DFT results

1. Li2TiN2 (#164): DFT-PBEsol wavenumber of the lowest-lying optical phonon at the Brillouin zone centre (negative if imaginary) 140.4 1/cm, one-third of the trace of the high-frequency dielectric tensor 10.28, directionally averaged long-wavelength refractive index 3.206
2. Ca2SnGeP4 (#82): DFT-PBEsol formation energy from the elements -0.50 eV atom⁻¹
3. GaBAs2 (#160), -0.5% isotropic strain within the (10-10) plane: DFT-HSE06 theoretical E_g (direct) 1.083 eV
4. H2Hg2O3 (P-3m1): rVV10 (remark: without LO-TO splitting) ω_max(Γ) 3563 1/cm
5. CaPtMnSi2 (#119): DFT-PBEsol (remark: without LO-TO splitting) ω_max(Γ) 375 1/cm
6. Zr2Mo2CN3 (#65), constrained to the Zr2Nb2CN3 lattice: DFT-HSE06 electronic DOS in a window of about ±0.2 eV centered on the Fermi energy 0.437 states/eV per atom
7. Ti2Cr (#63), [010] axis strained uniaxially by +1.2%: DFT-r2SCAN (remark: without LO-TO splitting) ω_max(Γ) 277 1/cm
8. B7P2As3Sb2 (#160): PET-OMAD-S+D3(BJ) (machine-learned potential) (remark: without LO-TO splitting) ω_max(Γ) 766 1/cm
9. LaFClI (#160), +0.75% isotropic strain within the (0001) plane: TPSSh theoretical E_g (direct) 4.052 eV
10. In4N3As (Pm), on the lattice of In4N3P: DFT-r2SCAN electronic DOS in a window of about ±0.2 eV centered on the Fermi energy 0.076 states/eV per atom
11. Cs4H4TeSSe2 (#8): rMS-RPBEl (remark: doubtful: it relaxed to a cell whose proportions differ from the given one's by over 8%) electron effective mass 0.48 mₑ
12. Cd2Zn4S3Se3 (P3m1): DFT-PBEsol cell volume per atom 22.5 Å3/atom